{"compound": "periclase (MgO)", "system": "N at the O position paired with Li at the Mg position (N_{O}–Li_{Mg}), charge -1, spin 1/2, about C4v symmetry, nucleus: Mg with 5 O at 2.06 to 2.11 Å and 1 N at 2.14 Å, 2.14 Å from the atom with the most spin", "method": "r2SCAN on HSE06 geometries", "remark": "the isotropic part lacks core polarization", "²⁵Mg isotropic hyperfine coupling constant [MHz]": -9.98, "anisotropic ²⁵Mg hyperfine coupling constant b (A∥ = a + 2b) [MHz]": -2.44}
{"compound": "3C polytype of SiC (F-43m) with zinc substituting for 6.25% of the carbon at a dopant density of 3.0×10²¹ cm⁻³", "system": "periodic array of neutral dopants, at the undoped r2SCAN lattice, no spin-orbit coupling", "method": "TASK on r2SCAN geometries", "remark": "not checked against measurements; the valence band edge is ill-defined", "computed lowest majority-spin in-gap impurity band centre, E − E_VBM [eV]": 1.01, "computed bottom of the lowest-lying majority-spin impurity band within the bandgap, relative to the VBM [eV]": 0.80, "computed upper edge of the lowest majority-spin in-gap impurity band above the VBM [eV]": 1.69, "occupied fraction of the lowest majority-spin defect band in the energy gap [%]": 100, "fraction on Zn of the lowest majority-spin impurity band in the gap [%]": 30, "Zn-neighbor share of the lowest majority-spin in-gap impurity band [%]": 30}
{"compound": "complex of Ti(CH3)Cl3 with atomic chlorine that precedes the gas-phase abstraction yielding Ti(CH2)Cl3 and HCl", "system": "doublet", "method": "ωB97X-D3(BJ)", "C–H separation for the bond that undergoes scission in the reaction [Å]": 1.10, "C–H Mayer BO (bond cleaved in the reaction)": 0.90, "Cl–H distance (bond formed in the reaction) [Å]": 3.57, "bond order (Mayer) of the Cl–H bond formed on going from reactants to products": 0.00}
{"compound": "V_P-H complex near the interface of Al2O3 on In-terminated InP(001)", "system": "2.0 Å into the InP from interface 1, the upper cation-terminated (001) face of InP against Al2O3", "method": "r²SCAN", "remark": "one site in one model; the passivant doesn't stay bonded at the defect; its depth differs with its charge; this method missed its lab check", "O-H bond length, charge state +2 [Å]": 0.986, "harmonic-approximation O-H stretch wavenumber ν̃ at q = +2 [cm^-1]": 3298, "fundamental O-H stretch frequency (anharmonic), charge state +2 [cm^-1]": 2967, "harmonic O-D stretch wavenumber at charge state +2 [cm^-1]": 2401, "anharmonic O-deuterium stretching vibrational frequency in the +2 charge state [cm^-1]": 2228}
{"compound": "F dopant at the O site of amorphous Ga-Zn-O with cation ratio Ga:Zn = 1:5", "system": "at an O site originally bonded to Zn at 1.82 Å, Zn at 2.05 Å, Zn at 2.12 Å, Zn at 2.18 Å", "method": "HSE06 (relaxed in HSE06)", "remark": "a learned potential made the glass; not checked against measurements; one site in one model", "ΔE_rxn of O vacancy filling (½F2 reference, charge 0 → +1, EF = EC, negative when favored) [eV]": -4.19}
{"compound": "unsupported 6-cation-layer (001) slab cleaved from ferroelectric o-HfO2 (Pca21)", "system": "polar axis c, with 1 HF taken up on each face per 26 Å² cell, faces named by its polarization as cut", "method": "r2SCAN+rVV10", "remark": "not checked against measurements; the film left that phase as it relaxed, and what it became depends on the search; rough, as the bare film leaves this phase", "[E(slab + n HF) − E(bare slab) − n E(HF)]/n [eV]": -2.611}
{"compound": "amorphous In-Ga-Zn oxide (In:Ga:Zn = 5:1:6)", "system": "O atom (bonded to 2 In and 2 Zn at 2.02 to 2.22 Å), defect-free, quenched sample 5", "method": "HSE06 on r2SCAN geometries", "remark": "such values missed their lab check; a learned potential made the glass", "¹⁷O quadrupole coupling C_Q (eQV_zz/h) [MHz]": -2.01}
{"compound": "amorphous InGaZnO4", "system": "O atom (bonded to 3 Ga; 2.63 Å from the defect) at an O vacancy holding one H (charge -1; as H on metal; the missing O was bonded to 1 In, 2 Ga and 1 Zn; nearest metals Zn at 1.9 Å, Ga at 1.9 Å, In at 2.5 Å, Ga at 2.9 Å and Ga at 3.1 Å)", "method": "LAK on r2SCAN geometries", "remark": "such values missed their lab check; a learned potential made the glass; it may ionize in a larger cell; metals trap two of the electrons, and in HSE06 such forms are almost never as stable as charge +1; includes a lasting rearrangement of the glass", "¹⁷O quadrupole coupling C_Q (eQV_zz/h) [MHz]": 5.26}
{"compound": "m-ZrO2", "system": "vacant O site paired with Si at the Zr position (Va_{O}–Si_{Zr}), charge -1, spin 1/2, on the O site with 3 Zr at a mean 2.09 Å, about C1 symmetry, nucleus: Zr with 7 O at 2.04 to 2.29 Å, 3.41 Å from the atom with the most spin", "method": "HSE", "⁹¹Zr nuclear quadrupole coupling constant (NQCC) [MHz]": -21.3, "asymmetry parameter η": 0.16, "local spin population from Voronoi analysis [electrons]": 0.011, "atomic s spin population ρs (PAW sphere) [electrons]": 0.002, "d-projected spin magnetization within the atom's PAW sphere [electrons]": 0.009}
{"compound": "PtAl2", "space_group": "Fm-3m, cubic", "system": "S in an interstitial position (S_{i}), most stable site, S takes a site of Pt and pushes that atom out, S next to 8 Al, host Pt displaced off the lattice sites, S taken from H2S with release of H2", "method": "PBEsol on rescaled r2SCAN geometries", "remark": "not checked against measurements; the lowest interstitial has a host atom off its site, which may take a high barrier to reach; in the undisturbed crystal it would dissolve less, bind to vacancies much more strongly and perhaps move faster", "dissolution energy neglecting zero-point vibrations [eV]": -0.17, "ZPE-corrected solution energy (ZPE from r2SCAN) [eV]": -0.27}
{"compound": "Os2Al3", "space_group": "I4/mmm, tetragonal", "system": "substrate-free layer, 0.67 nm thick, parallel to the (101) plane, 11 atomic layers, both faces Al-terminated and cut 0.59 Å above the next Al layer", "method": "PBEsol on rescaled r2SCAN geometries", "remark": "this method missed its lab check on elements' work functions", "WF [eV]": 3.91}
{"compound": "TiO2 with a rutile-type crystal structure", "system": "(110) film at 0% biaxial strain, space group P42/mnm, the ideal rutile cell's axes a ≤ b", "method": "r2SCAN+rVV10", "remark": "this method missed its lab check; r2SCAN+rVV10 missed a lab check of how strain shifts anatase's soft mode; undoped rutile TiO2 comes out much too soft", "relative contribution of the soft mode to the lattice dielectric constant along a": 0.99, "relative contribution of the soft mode to the lattice dielectric constant along b": 0.99}